First-principles data

Crystal  Symmetry  Case  Method  Remark  Result
Mg substituting for Mo at the (112)[1-10] symmetric tilt grain boundary in C11b MoSi2  -  1.22 solute atoms per nm²  RPBE  not checked against measurements  segregation energy relative to the equivalent site in bulk MoSi2 (negative if bound), most stable site -1.31 eV
rutile SnO2  P4_2/mnm  hydrogen in an interstitial position, Cs-symmetric defect, net charge +1  r2SCAN meta-GGA  -  d(H–O) at the defect 0.987 Å; H···A distance (A = nearest acceptor faced by the defect H, here O) 2.055 Å; net integrated spin magnetization 0 μ_B
beta-Si3N4  P63/m  As on Si's site, with the pure elements as reservoirs  rev-vdW-DF2 with HSE06 band edges  not checked against measurements  energy of defect formation with the Fermi level at the gap centre 5.66 eV; most stable charge state with the Fermi level at midgap -1 e
Hf_W in free-standing monolayer 2H-WS2  -  -  r2SCAN+rVV10  not checked against measurements  E_f(q = 0), μ_Hf = μ(hcp Hf), μ_W = μ(bcc W) -0.60 eV
gaseous MoBr3⁻  -  quintet, anion of: molybdenum tribromide  ωB97X-D3(BJ)  -  mode 1 harmonic frequency (6 modes sorted low to high) 22 cm-1; mode 2 harmonic frequency (6 modes sorted low to high) 54 cm-1; mode 3 harmonic frequency (6 modes sorted low to high) 69 cm-1; mode 4 harmonic frequency (6 modes sorted low to high) 188 cm-1; mode 5 harmonic frequency (6 modes sorted low to high) 263 cm-1; mode 6 harmonic frequency (6 modes sorted low to high) 267 cm-1
gaseous Nb(NtBu)Cl2⁻  -  anion of: (tert-butylimido)dichloroniobium  ωB97M-V//ωB97X-D3(BJ)  a ground state's spin is unsure  spin multiplicity of the ground state 3
cleavage of the GeH(OH)–OH bond in gas-phase GeH(OH)2  -  -  PBE0-D3(BJ)//ωB97X-D3(BJ)  not checked against measurements  bond dissociation energy at 0 K 2.76 eV
amorphous Ta2O5  -  one H2 molecule, at one cell's bottleneck, in a ring of 8 Ta and 8 O atoms, centred 1.5 Å from the nearest atom of the undisturbed glass, closest contact H to O 1.86 Å  transition-state theory on r2SCAN+rVV10  not checked against measurements; a learned potential made the glass; bonds of the glass change; a lower path may be missing; the top is approximate, as no saddle converged; uncertain by an order of magnitude or more; a real film may be far more permeable  log10 permeability coefficient (mol m⁻¹ s⁻¹ Pa⁻¹) for that cell at 25 °C, dilute gas -33.8; log10 permeability coefficient (mol m⁻¹ s⁻¹ Pa⁻¹) for that cell at 200 °C, dilute gas -26.4; log10 permeability coefficient (mol m⁻¹ s⁻¹ Pa⁻¹) for that cell at 400 °C, dilute gas -22.6
amorphous InGaZnO4 quenched at 3 K/ps  -  O atom (neighbours Ga at 1.85 Å (which has 4 O), In at 2.13 Å (6 O), In at 2.25 Å (5 O); 2.73 Å from the defect) at an O vacancy (charge +1; the missing O was bonded to 3 In; nearest metals In at 1.8 Å, In at 2.3 Å, In at 2.4 Å, Ga at 2.9 Å and Ga at 3.5 Å)  HSE06 on r2SCAN geometries  a learned potential made the glass; it may ionize in a larger cell; this form is never the stable one in HSE06  s-channel spin population in the atom's projector augmented-wave sphere 0.009 electrons; p-orbital spin population in the atom's PAW sphere 0.049 electrons
HfZrO4  Pc  Si on Hf's site next to a vacancy of O, an ordered alloy, in its lowest form at each charge  DD-r2SCAN  the supercell may bias an open shell's anisotropy; not checked against measurements  strain derivative of the defect formation energy, dE_f/dε, for biaxial tension in the (001) plane, q = -1, EF at the VBM -55 meV/%; strain coefficient of the formation energy for uniaxial stress along [100], tension positive, charge state q = -1, EF = VBM 19 meV/%
ethylenediamine-assisted reaction Si(OH)2F-OSiH3 + H2O (aq, Si-O cleavage, SiO2 cluster model)  -  3 additional explicit water molecules, 1 M etchant, associative mechanism  ωB97M-V/SMD//B3LYP-D4  this method missed its lab check; the change with temperature is unreliable  Gibbs free energy of activation ΔG‡ at 80 °C for the greatest climb from the reactants or any previously reached minimum 46.0 kJ mol⁻¹; log10 of the pseudo-first-order Eyring rate constant per bond in s⁻¹ at 80 °C and 1 mol/L etchant 6.1
Sc-Pt-In compound ScPtIn  P-62m  cell and coordinates from the r²SCAN meta-GGA  r2SCAN + spin-orbit coupling  -  average Fermi velocity 4.07 ×10⁵ m/s